Simulation summary

monoclinic ZrO2 [P21/c], Ca on Zr's site next to interstitial H by PBE0 (remark: the host may rearrange around Ca_Zr–H_i(+1); the host may rearrange around Ca_Zr(0)) → binding energy of the complex (Ca(Zr)^{×} + H(i)^{•} -> (Ca(Zr)–H(i))^{•}, positive if bound) 0.44 eV
bixbyite indium sesquioxide [Ia-3], W(In)–V(In) center by r²SCAN → binding energy of the complex (W(In)^{•••} + V(In)′′′ -> (W(In)–V(In))^{×}, positive if bound) 3.94 eV
wurtzite gallium(III) nitride [P63mc], B(Ga)–Mg(Ga) center by r²SCAN → binding energy of the complex (B(Ga)^{×} + Mg(Ga)′ -> (B(Ga)–Mg(Ga))′, positive if bound) 0.11 eV
beta-gallia [C2/m], Mg(Ga)–H(i) center by PBE0 → binding energy of the complex (Mg(Ga)^{×} + H(i)^{•} -> (Mg(Ga)–H(i))^{•}, positive if bound) 0.36 eV, binding energy of the complex (Mg(Ga)′ + H(i)^{•} -> (Mg(Ga)–H(i))^{×}, positive if bound) 0.66 eV
4H-carborundum [P63mc], complex formed by vanadium at the silicon position and a silicon vacancy by HSE06 (remark: V_Si–v_Si(-4) may not be converged; V_Si–v_Si can rearrange into a lower defect; v_Si(-4) may not be converged; v_Si can rearrange into a lower defect) → binding energy of the complex (Fermi energy at the conduction band edge, positive if bound) -0.21 eV
zinc blende ZnTe, Cl(Te)–V(Zn) center by HSE06 → binding energy of the complex (Cl(Te)^{•} + V(Zn)^{×} -> (Cl(Te)–V(Zn))^{•}, positive if bound) 0.71 eV, binding energy of the complex (Cl(Te)^{•} + V(Zn)′ -> (Cl(Te)–V(Zn))^{×}, positive if bound) 0.93 eV, binding energy of the complex (Cl(Te)^{•} + V(Zn)′′ -> (Cl(Te)–V(Zn))′, positive if bound) 1.19 eV
2H-tungsten disulphide [P63/mmc], Ta(W)–V(S) center by HSE06 → binding energy of the complex (Ta(W)′ + V(S)^{×} -> (Ta(W)–V(S))′, positive if bound) 0.07 eV
ZB gallium(III) arsenide, B(Ga)–Zn(Ga) center by r²SCAN → binding energy of the complex (B(Ga)^{×} + Zn(Ga)′ -> (B(Ga)–Zn(Ga))′, positive if bound) 0.02 eV